When a film, in (11-20) orientation, of Y<sub>2</sub>PtTe (about 10 Å thick (on the ordered crystal's own axes)) is calculated with LDA, the theoretical band gap is 0.00 eV.
We ran HSE06 on ordered TaW<sub>0.2</sub>Mo<sub>0.8</sub> (1 1 0) (space group P4/mmm) (6.8 Å film) and found that its theoretical band gap is 0.00 eV.
When LaIn<sub>3</sub>Bi<sub>2</sub> (0 0 1) (space group C2/c) (4.6 Å film) is calculated with WC (remark: doubtful: the gap is so narrow that the bands may be crossed or inverted), the theoretical band gap is 0.09 eV.
When SrMgPt<sub>2</sub>Si<sub>2</sub> (11-20) (space group P-3m1) (8.5 Å film) is calculated with PBEsol, the theoretical band gap is 0.00 eV.
When ordered Mg<sub>2</sub>AgIn<sub>0.5</sub>Ga<sub>0.5</sub>S<sub>4</sub> (space group Amm2) is calculated with mBJ, the theoretical band gap is 3.01 eV.
We ran HSE06 on Be<sub>2</sub>ZnTe<sub>3</sub> (0 1 0) (space group Cc) (12.2 Å film) and found that its theoretical band gap is 2.60 eV.
When CaPdIn<sub>2</sub> (0 0 1) (space group Cmcm) (15.5 Å film) is calculated with HSE03, the theoretical band gap is 0.00 eV.
When BaPtGa (1 0 0) (space group P4/nmm) (6.9 Å film) is calculated with rev-vdW-DF2, the theoretical band gap is 0.00 eV.
When Y2Ni3TlGe4 (space group P-4m2) is calculated with r²SCAN, the theoretical band gap is 0.00 eV.
We ran WC on Pt<sub>2</sub>Te (0001) (space group P6<sub>3</sub>/mmc) (17.4 Å film) and found that its theoretical band gap is 0.00 eV.
We ran HSE06 on ordered Cs<sub>0.75</sub>Rb<sub>0.25</sub>AuO (space group Imm2) and found that its theoretical band gap is 2.55 eV.
When the (10-11) surface plane of geikielite (MgTiO<sub>3</sub>) (16.7 Å film) is calculated with PBEsol, the theoretical band gap is 3.42 eV. Measurements on bulk MgTiO3 (R-3) find a band gap of 3.7 eV (298 K).
We ran AM05 on CsInBiH (space group P3m1) (remark: doubtful: the gap is so narrow that the bands may be crossed or inverted) and found that its theoretical band gap is 0.07 eV.
When Pt<sub>2</sub>Cu (0 0 1) (space group I4/mmm) (11.2 Å film) is calculated with HSE12, the theoretical band gap is 0.00 eV.
When the (10-10) surface of MgCuP (space group P-62m) (16.3 Å film) is calculated with HSE06 (remark: doubtful), the theoretical band gap is 0.39 eV.
We ran HSE06 on the (100) surface of BaZn2InSn (space group P4/nmm) (7.0 Å film) and found that its theoretical band gap is 0.00 eV.